Computed values

* TiNbMn$_{4}$ in #216: LDA+SOC magnetization M 0.33 μB per atom
* WNb3C2N2 in P3m1: BEEF-vdW D(E) averaged from about 0.2 eV below to about 0.2 eV above E$_{F}$ 0.280 states/eV per atom